Calculated properties

We ran AM05 on IrInS (space group Pmn21) and found that its average electron effective mass is 0.50 m_0.
We ran HSE12s on RhSrAs (space group P6_3/mmc) and found that its bulk modulus is 81 GPa.